DFT results

At the MACE-MPA-0 (machine-learned potential) level, tetragonal TiVNi2Ge4 [I4/mmm, No. 139] shows a shear modulus (Hill average) of 33.92 GPa, a Young's modulus (Hill average) of 94.73 GPa, an elastic constant C11 of 254.7 GPa, an elastic constant C12 of 90.32 GPa, an elastic constant C13 of 122.1 GPa and an elastic constant C33 of 195.4 GPa.
According to vdW-DF3-opt1, a tetragonal BaNiZnAs2(100) slab [I-4m2, No. 119] (4.1 Å thick film) has a theoretical band gap of 0.00 eV.
According to HSE06 hybrid DFT, tetragonal MgCdHg2S4 [P-4m2, No. 115] has a volume of 25.0 Å³/atom.
At the r²SCAN+rVV10 level, a monoclinic Fe3Pt2Ni(100) slab [C2/m, No. 12] (12.8 Å thick film) shows a net moment of 1.79 μB/atom.
According to GGA-PBEsol, the (100) surface of Ti2VO4 [Fdd2] (7.1 Å film) has a theoretical band gap of 0.00 eV.
According to r²SCAN+SOC, the (100) surface of Ag7Al [I4/mmm] (6.1 Å film) has a density of states within about 0.2 eV of the Fermi level of 0.292 states/eV per atom.
At the MS2 level, monoclinic LaY5As6 [C2/m, No. 12] (remark: doubtful: it includes the strain energy of another functional's geometry) shows an energy of formation of -1.65 eV/atom.
According to DFT-LDA, a rhombohedral CuGeAsS(11-20) slab [R3m, No. 160] (3.8 Å thick film) has an electron affinity of 4.27 eV.
At the DFT-LDA level, Al substituting for Sn in TiSnSe4 [P-3m1] (1 in 6) shows a theoretical gap between filled and empty levels of 0.000 eV.
According to HSE06 hybrid DFT, a tetragonal RuCo2Ni2Al5(110) slab [P4mm, No. 99] (6.2 Å thick film) (remark: doubtful) has a work function of 4.80 eV.
At the GGA-PBEsol level, a neutral Ni monovacancy (site 2 of 5) in monoclinic Fe4CoNi11 [C2/m, No. 12] (48-atom supercell) shows a density of states within about 0.4 eV of the Fermi level of 0.831 states/eV per atom, a spin polarisation near the Fermi level of -55.38 %, a net spin moment of the cell of 58.76 μB and a largest spin moment on one atom of 2.904 μB.
According to r2SCAN meta-GGA, a tetragonal AgCuGa4(101) slab [P4/mmm, No. 123] (6.8 Å thick film) has a density of states within about 0.2 eV of the Fermi level of 0.422 states/eV per atom.
At the HISS level, a neutral Bi monovacancy (11-fold site) in monoclinic Ba4Bi2O [P21/m, No. 11] (28-atom supercell) shows a theoretical widest gap near the Fermi level of 0.300 eV, a net spin moment of the cell of 1 μB and a largest spin moment on one atom of 0.024 μB.
At the r2SCAN meta-GGA level, a neutral H interstitial in CaB2SnO6 [R-3] (40-atom cell) shows a largest shift of a host atom of 0.790 Å.
At the r2SCAN meta-GGA level, a P atom occupying a Se lattice site in cubic Cu3AsSe4 [P-43m, No. 215] (12.5% P-doped) shows a density of states within about 0.4 eV of the Fermi level of 0.449 states/eV per atom.
According to GGA-PBEsol, a chalcopyrite CuGaTe2(110) slab [I-42d, No. 122] (8.5 Å thick film) has a surface energy of 0.40 J/m2.
At the DFT-LDA level, an orthorhombic BaHOBr(010) slab [Pnma, No. 62] (10.8 Å thick film) shows an ionization energy of 5.91 eV.
At the SevenNet-l3i5 (machine-learned potential) level, hexagonal HfRuGa [P-62m, No. 189] shows a volume of 16.4 Å³/atom.
At the GGA-PBEsol level, orthorhombic YGa3As2N2 [Pmm2, No. 25] shows a volume of 17.5 Å³/atom.
According to GGA-PBEsol, cubic Nb6CuPb [Pm-3, No. 200] has a theoretical band gap of 0.00 eV.
At the GGA-PBEsol level, MgPt2 [I41/amd] shows a density of states within about 0.4 eV of the Fermi level of 0.479 states/eV per atom.
At the r²SCAN+D3(BJ) level, a 2D sheet of monoclinic VPtS4 [C2/m, No. 12] (N = 2 layers) shows a net moment of 0.17 μB/atom.
At the GGA-PBEsol level, tetragonal Ni4ZnAl3 [P4/mmm, No. 123] shows a volume of 11.7 Å³/atom.
According to GGA-PBEsol, the (001) surface of BaIn [Cmcm] (8.2 Å film) has a density of states within about 0.2 eV of the Fermi level of 0.739 states/eV per atom.
At the GGA-PBEsol level, an Al atom occupying a vanadium lattice site in trirutile WV2O6 (1/8 substitution) shows a density of states within about 0.4 eV of the Fermi level of 0.492 states/eV per atom, a spin polarisation near the Fermi level of 48.61 %, a net spin moment of the cell of 13.03 μB and a largest spin moment on one atom of 1.344 μB.
At the optB88-vdW level, hexagonal BaAu2Sn [P63/mmc, No. 194] shows an energy of formation of -0.56 eV/atom.
At the r²SCAN+SOC level, a Cd atom occupying an In lattice site in monoclinic Pt4In [C2/c, No. 15] (1/6 substitution) shows a density of states within about 0.4 eV of the Fermi level of 0.626 states/eV per atom.
According to GGA-PBEsol, trigonal MnMo5Ru2C4N4 [P-3m1, No. 164] (large pair separation) (remark: doubtful: the cells may differ in a second way, such as a distortion that only some of them made, so their differences needn't come from the stated change) has an interaction energy of the pair (negative for attraction) of 0.164 eV.
According to TM, L12 Ni3Ge has a density of states within about 0.4 eV of the Fermi level of 0.665 states/eV per atom.
According to AM05, a monoclinic ScBiS2(010) slab [C2/c, No. 15] (5.5 Å thick film) has an ionization energy of 4.35 eV.
According to DFT-LDA, the (101) surface of Fe5AlSi4 [P4/mmm] (10.8 Å film) (remark: doubtful: it includes the strain energy of another functional's geometry) has a surface energy of 3.55 J/m2.
At the r2SCAN meta-GGA level, tetragonal W5Mo4 [I4/mmm, No. 139] shows a lattice constant a of 9.477 Å, a lattice constant c of 3.165 Å, a density of 15.22 g/cm³, a mean distance to the nearest neighbour of 2.737 Å and a shortest distance between two atoms of 2.736 Å.